Li2AlBZrO6 in R3m was studied in PBE (remark: doubtful), where its volumetric mass density equals 2.797 g/cc, its lattice parameter a equals 5.488 angstrom, its unit-cell edge length c equals 16.31 angstrom and its average first-shell bond length around the Li site equals 2.740 angstrom.

Sc6BiSb in P-6m2 was studied in PBE, where its volumetric mass density equals 5.386 g/cc, its average nearest-neighbor distance equals 3.167 angstrom, its lattice parameter a equals 6.460 angstrom, its unit-cell edge length c equals 5.123 angstrom and its avg. NN distance at the Sc site (12 neighbors) equals 3.199 angstrom.

galena (PbS) in Fm-3m was studied in r2SCAN, where its volumetric mass density equals 7.455 g/cc, its average nearest-neighbor distance equals 2.987 angstrom, its lattice parameter a equals 5.974 angstrom and its avg. NN distance at the Pb site (6 neighbors) equals 2.987 angstrom. In the lab, it shows a density of 7.6 g/cm³ (rock salt, 300 K) and a = 5.936 Å (cubic, 299 K).

PtNi6 in C2/m (antiferromagnetic order between adjacent (010) planes) was studied in LDA, where its volumetric mass density equals 12.02 g/cc and its average nearest-neighbor distance equals 2.415 angstrom.

Sr2AgGaO4 in P4/mmm was studied in PBE, where its volumetric mass density equals 5.506 g/cc, its average nearest-neighbor distance equals 2.146 angstrom, its lattice parameter a equals 3.842 angstrom, its unit-cell edge length c equals 8.516 angstrom and its avg. NN distance at the Ga site (6 neighbors) equals 2.017 angstrom.

ZrPt6Si6 in P6/mmm was studied in r2SCAN, where its volumetric mass density equals 11.74 g/cc, its average nearest-neighbor distance equals 2.496 angstrom, its lattice parameter a equals 5.493 angstrom, its unit-cell edge length c equals 7.739 angstrom and its avg. NN distance at the Pt site (10 neighbors) equals 2.667 angstrom.

Within PBE, YMn2O4 in R-3m is found to have a volumetric mass density of 4.828 g/cc, an average nearest-neighbor distance of 2.074 angstrom, a lattice parameter a of 6.348 angstrom, a unit-cell edge length c of 15.54 angstrom and a minimum pair distance r_min around Mn sites of 2.052 angstrom.

Within PBE, MnCoP in P-62m is found to have a volumetric mass density of 7.101 g/cc, an average nearest-neighbor distance of 2.275 angstrom, a lattice parameter a of 5.843 angstrom, a unit-cell edge length c of 3.437 angstrom and an avg. NN distance at the Co site (4 neighbors) of 2.243 angstrom.

CoNiSi4 in Imma was studied in PBE, where its volumetric mass density equals 4.895 g/cc, its average nearest-neighbor distance equals 2.314 angstrom, its lattice parameter a equals 7.611 angstrom, its length of lattice vector b equals 10.77 angstrom and its unit-cell edge length c equals 7.615 angstrom.

Li2TaVO6 in R3 was studied in PBEsol, where its volumetric mass density equals 5.733 g/cc, its average nearest-neighbor distance equals 1.856 angstrom, its lattice parameter a equals 5.043 angstrom, its unit-cell edge length c equals 13.48 angstrom and its avg. NN distance at the V site (6 neighbors) equals 1.899 angstrom.

ordered Ge0.5Si0.5O2 in P63 (100% unlike-species pairs, P3 ordering) was studied in PBE, where its volumetric mass density equals 2.677 g/cc and its average nearest-neighbor distance equals 1.645 angstrom.

IrAl3 in P-6m2 was studied in PBEsol, where its volumetric mass density equals 7.478 g/cc, its average nearest-neighbor distance equals 2.620 angstrom, its lattice parameter a equals 2.889 angstrom, its unit-cell edge length c equals 8.391 angstrom and its avg. NN distance at the Ir site (6 neighbors) equals 2.559 angstrom.